DFT results

formula  symmetry  system  theory  remark  result
Al(CH₃)* on Rh(211)  -  slab cell with a surface area of 1.07 nm²  rev-vdW-DF2  not checked against measurements  average formation energy per adsorbate at a coverage of 0.9 nm⁻², relative to bulk Al and gas-phase CH₄ and H₂ -2.00 eV; average formation energy per adsorbate at a coverage of 3.7 nm⁻², relative to bulk Al and gas-phase CH₄ and H₂ -1.97 eV; average formation energy per adsorbate at a coverage of 5.6 nm⁻², relative to bulk Al and gas-phase CH₄ and H₂ -1.74 eV; average formation energy per adsorbate at a coverage of 7.5 nm⁻², relative to bulk Al and gas-phase CH₄ and H₂ -1.60 eV; average formation energy per adsorbate at a coverage of 8.4 nm⁻², relative to bulk Al and gas-phase CH₄ and H₂ -1.55 eV; average formation energy per adsorbate at a coverage of 9.4 nm⁻², relative to bulk Al and gas-phase CH₄ and H₂ -1.45 eV
InGaZnO4 (R3m) with Lu on 25% of the In sites (3.1×10²¹ cm⁻³)  -  crystal with Ga and Zn in separate layers, periodic array of neutral dopants, at the undoped r2SCAN lattice, no spin-orbit coupling  TASK on r²SCAN geometries  the same calculation in HSE06 missed its lab check  theoretical ΔE_g on doping (host-like band edges) 0.292 eV
Ni_S in free-standing monolayer 2H-MoS₂  -  -  r²SCAN+rVV10  not checked against measurements  formation energy when neutral (from fcc Ni and α-S) 3.62 eV
Ta  Im-3m  under a constant hydrostatic pressure of 4 GPa, in tension along [111], other stresses relaxed, stress and strain counted from the hydrostatic state  r2SCAN meta-GGA  the structure may change to another form before the highest stress; past the first instability in r2SCAN  lowest phonon frequency at 22.5% tensile strain (small-supercell wavevectors, translational modes excluded, negative if imaginary) -1.10 THz; lowest phonon frequency at 25% tensile strain (small-supercell wavevectors, translational modes excluded, negative if imaginary) -1.49 THz; lowest phonon frequency at 27.5% tensile strain (small-supercell wavevectors, translational modes excluded, negative if imaginary) -1.66 THz; lowest phonon frequency at 32.5% tensile strain (small-supercell wavevectors, translational modes excluded, negative if imaginary) -1.76 THz
a Ga dangling bond (backed by three N) near the interface of SiO2 on GaN(1-100)  -  0.7 Å into the GaN from interface 1, total charge 0, reaction: Ga• + H2 → Ga-H + H  LC-ωPBE  one path at one site in one model; a doubtful saddle; no saddle lies above both ends; not checked against measurements  energy barrier from the initial state to the transition state 0.81 eV
reaction Ru(Me-amd)* + O* → Ru* + CH3NC(CH3)(O)NCH3* on Ru(10-11)  -  Me-amd: N,N'-dimethylacetamidinate  harmonic transition-state theory on rev-vdW-DF2  this method missed its lab check on barriers  200 °C forward rate constant per site at unit coverages, log10(k/s⁻¹) -11.0; 300 °C forward rate constant per site at unit coverages, log10(k/s⁻¹) -6.7; 400 °C forward rate constant per site at unit coverages, log10(k/s⁻¹) -3.8; common logarithm of the rate constant of the back reaction in s⁻¹ per site, at 300 °C and unit coverages 1.9
an O vacancy holding one H in amorphous Ga-Zn oxide (Ga:Zn = 1:2)  -  charge -1, with H bonded to Zn at 1.66 Å, Zn at 1.70 Å, and 2.61 Å from the nearest O  r2SCAN meta-GGA  a learned potential made the glass; this method's wavenumbers just missed their lab check  largest harmonic wavenumber of the hydrogen vibrations 1552 cm-1; Bader net charge on hydrogen -0.43 e
monoclinic ZrO₂  -  magnesium at the zirconium position (MgZr), q = -2, defect density 1×10²⁰ cm⁻³, without phonon-carrier scattering, orientational average  HSE06 (partly with r²SCAN force constants) + T-matrix and Boltzmann transport  the same calculation in r2SCAN missed its lab check on dopants that give free carriers; the defect's scattering is probably a little low; the host's anharmonic force constants fit less well than usual  lattice contribution to thermal conductivity at 300 K including boundary scattering with L_b = 20 nm 4.60 W/m-K; lattice contribution to thermal conductivity at 300 K including boundary scattering with L_b = 100 nm 6.60 W/m-K; lattice contribution to thermal conductivity at 300 K including boundary scattering with L_b = 1000 nm 8.73 W/m-K
diamond (C)  -  fluorine interstitial migration, path: the lowest for long-range travel, charge -1  DD-r²SCAN  depends on the cell's size  migration barrier 0.92 eV
Si monomer on Mo(110)  -  -  transition-state theory on r²SCAN+rVV10  this method missed its lab check on barriers  hop frequency per pathway in the easiest direction at 25 °C 0.39 s⁻¹; hop frequency per pathway in the easiest direction at 100 °C 170 s⁻¹; hop frequency per pathway in the easiest direction at 250 °C 170000 s⁻¹; hop frequency per pathway in the easiest direction at 400 °C 7.7e+06 s⁻¹
Hf₀.₅Zr₀.₅O₂:(Gd,Ta) in the polar Pca2₁ phase, on 6.25% and 6.25% of cation sites respectively  -  σ = 0, single SQS configuration, Hf₁₄Zr₁₄Gd₂Ta₂O₆₄  r²SCAN+rVV10  -  ECN of Ta 6.6; mean bond length at Ta sites 2.045 Å; ECN of O 3.4; mean bond length at O sites 2.136 Å
amorphous In-Ga-Zn oxide (In:Ga:Zn = 3:2:1)  -  In atom (neighbours O at 2.09, 2.11, 2.13, 2.17, 2.40 and 2.55 Å; nearest metal Zn at 2.80 Å; 4.37 Å from the defect) at an O vacancy (charge +1; the missing O was bonded to 1 In, 1 Ga and 1 Zn; nearest metals In at 2.2 Å, Ga at 2.5 Å, Zn at 2.6 Å, Zn at 2.7 Å and In at 3.4 Å)  r2SCAN meta-GGA  a learned potential made the glass; it may ionize in a larger cell; this form is never the stable one in HSE06  spin-up minus spin-down s-electron count in the atomic PAW sphere 0.009 electrons; α minus β p-electron population in the atom's PAW sphere 0.000 electrons; spin-up minus spin-down d occupation in the atom's PAW sphere 0.000 electrons